Calculations on gaseous HfMe(OMe) (name: methoxo(methyl)hafnium) with PBE0-D3(BJ)//ωB97X-D3(BJ) (remark: not checked against measurements) yield an IP_vert of 6.37 eV, an adiabatic ionization potential of 5.99 eV, a vertical electron affinity (VEA) of 0.33 eV, an AEA of 0.39 eV and an anion vertical detachment energy of 0.50 eV.
With PBE0-D3(BJ)//ωB97X-D3(BJ), we obtain for gaseous SiCpF2 (name: (cyclopentadienyl)difluorosilicon) (remark: not checked against measurements) an IP_vert of 8.85 eV, an ionization energy (adiabatic, cation rearranged) of 6.65 eV, a vertical electron affinity (VEA) of 1.13 eV, an adiabatic electron affinity EA_ad (anion undergoes rearrangement) of 2.12 eV and a vertical detachment energy of the rearranged anion of 2.89 eV.
With ωB97M-V//ωB97X-D3(BJ), we obtain for gaseous Ph (name: phenyl radical) (remark: not checked against measurements) an IP_vert of 9.01 eV, a vertical electron affinity (VEA) of 0.66 eV and an anion vertical detachment energy of 1.50 eV.
With B2GP-PLYP-D3(BJ)//ωB97X-D3(BJ), we obtain for gaseous CdF2 (name: cadmium difluoride) an IP_vert of 13.07 eV.
With ωB97M-V//ωB97X-D3(BJ), we obtain for gaseous Cu(acac)(C2H4) (name: (acetylacetonato)(ethylene)copper) (remark: not checked against measurements) an IP_vert of 8.09 eV and an adiabatic ionization potential of 7.69 eV.
Calculations on gaseous OsI2 (name: osmium diiodide) with B2GP-PLYP-D3(BJ)//ωB97X-D3(BJ) (remark: not checked against measurements) yield an IP_vert of 8.54 eV, an adiabatic ionization potential of 8.48 eV and an AEA of 2.88 eV.
With PBE0-D3(BJ)//ωB97X-D3(BJ), we obtain for gaseous HfBr4 (name: hafnium tetrabromide) (remark: not checked against measurements) an IP_vert of 10.39 eV, an adiabatic ionization potential of 10.29 eV, a vertical electron affinity (VEA) of 0.86 eV, an AEA of 1.29 eV and an anion vertical detachment energy of 2.18 eV.
With r²SCAN-D4//ωB97X-D3(BJ), we obtain for gaseous Sb(NH2)2 (name: diamidoantimony) (remark: not checked against measurements) an IP_vert of 6.89 eV, an adiabatic ionization potential of 6.45 eV, a vertical electron affinity (VEA) of 0.22 eV, an AEA of 0.79 eV and an anion vertical detachment energy of 1.01 eV.
With PBE0-D3(BJ)//ωB97X-D3(BJ), we obtain for gaseous Mo(NtBu)(OH)2 (name: (tert-butylimido)dihydroxomolybdenum) (remark: not checked against measurements; a ground state's spin is unsure) an IP_vert of 6.68 eV, an adiabatic ionization potential of 6.54 eV, a vertical electron affinity (VEA) of 0.25 eV and an AEA of 0.93 eV.
Calculations on gaseous GeEt2 (name: diethylgermanium) with B2GP-PLYP-D3(BJ)//ωB97X-D3(BJ) (remark: not checked against measurements) yield an IP_vert of 7.97 eV, an adiabatic ionization potential of 7.53 eV, a vertical electron affinity (VEA) of 0.48 eV, an AEA of 0.59 eV and an anion vertical detachment energy of 0.63 eV.
With B2GP-PLYP-D3(BJ)//ωB97X-D3(BJ), we obtain for gaseous GeH3(OiPr) (name: isopropoxygermane) (remark: not checked against measurements) an IP_vert of 9.91 eV and an adiabatic ionization potential of 9.31 eV.
With B2GP-PLYP-D3(BJ)//ωB97X-D3(BJ), we obtain for gaseous Re(OH)4 (name: tetrahydroxorhenium) (remark: not checked against measurements) an IP_vert of 8.35 eV, an adiabatic ionization potential of 7.04 eV and a vertical electron affinity (VEA) of 1.01 eV.
Calculations on gaseous Ag(PH3) (name: (phosphine)silver) with r²SCAN-D4//ωB97X-D3(BJ) (remark: not checked against measurements) yield an IP_vert of 6.08 eV, an adiabatic ionization potential of 5.98 eV, a vertical electron affinity (VEA) of 0.53 eV, an adiabatic EA (anion relaxes to weakly associated fragments) of 1.09 eV and a vertical photodetachment energy of the anion (loosely associated fragments) of 1.35 eV.
Calculations on gaseous IrO2(OH)2 (name: dihydroxodioxoiridium) with B2GP-PLYP-D3(BJ)//ωB97X-D3(BJ) (remark: not checked against measurements) yield an IP_vert of 8.81 eV, an adiabatic ionization potential of 8.86 eV, a vertical electron affinity (VEA) of 1.87 eV and an AEA of 3.34 eV.
Calculations on gaseous AsH2(NHtBu) (name: (tert-butylamino)arsine) with r²SCAN-D4//ωB97X-D3(BJ) (remark: not checked against measurements) yield an IP_vert of 8.45 eV.
Calculations on gaseous ZrClBr3 (name: tribromochlorozirconium) with CCSD(T)//ωB97X-D3(BJ) yield an IP_vert of 10.90 eV.
Calculations on gaseous AlH2(SiH3) (name: dihydrido(silyl)aluminium) with B2GP-PLYP-D3(BJ)//ωB97X-D3(BJ) (remark: not checked against measurements) yield an IP_vert of 9.76 eV, an adiabatic ionization potential of 8.79 eV, a vertical electron affinity (VEA) of 0.44 eV, an AEA of 0.72 eV and an anion vertical detachment energy of 1.33 eV.
Calculations on gaseous BH2(PH3) (name: dihydrido(phosphine)boron) with PBE0-D3(BJ)//ωB97X-D3(BJ) (remark: not checked against measurements) yield an IP_vert of 7.06 eV, an adiabatic ionization potential of 6.84 eV, an adiabatic electron affinity EA_ad (anion undergoes rearrangement) of 2.76 eV and a vertical detachment energy of the rearranged anion of 3.19 eV.
Calculations on gaseous Ru(OMe)2 (name: dimethoxoruthenium) with B2GP-PLYP-D3(BJ)//ωB97X-D3(BJ) (remark: not checked against measurements) yield an IP_vert of 8.17 eV, a vertical electron affinity (VEA) of 1.36 eV, an AEA of 1.50 eV and an anion vertical detachment energy of 1.64 eV.
With B2GP-PLYP-D3(BJ)//ωB97X-D3(BJ), we obtain for gaseous InF3(py) (name: trifluoro(pyridine)indium) (remark: not checked against measurements) an IP_vert of 11.11 eV, an adiabatic ionization potential (cation consists of loosely bound fragments) of 10.50 eV, a vertical electron affinity (VEA) of 0.63 eV, an AEA of 1.20 eV and an anion vertical detachment energy of 1.56 eV.
Calculations on gaseous SiF2(OMe) (name: difluoro(methoxo)silicon) with PBE0-D3(BJ)//ωB97X-D3(BJ) (remark: not checked against measurements) yield an IP_vert of 9.46 eV, an adiabatic ionization potential of 7.98 eV, a vertical electron affinity (VEA) of 1.07 eV, an AEA of 1.92 eV and an anion vertical detachment energy of 2.81 eV.
With ωB97M-V//ωB97X-D3(BJ), we obtain for gaseous SbCl2(SH) (name: dichloro(sulfanyl)antimony) (remark: not checked against measurements) an IP_vert of 10.10 eV, an adiabatic ionization potential of 9.62 eV, a vertical electron affinity (VEA) of 0.35 eV, an AEA of 1.90 eV and an anion vertical detachment energy of 3.32 eV.
With ωB97M-V//ωB97X-D3(BJ), we obtain for gaseous Mo(EtCp) (name: (ethylcyclopentadienyl)molybdenum) an IP_vert of 5.92 eV.
Calculations on gaseous VCp (name: (cyclopentadienyl)vanadium) with PBE0-D3(BJ)//ωB97X-D3(BJ) yield an IP_vert of 5.70 eV and an adiabatic ionization potential of 5.64 eV.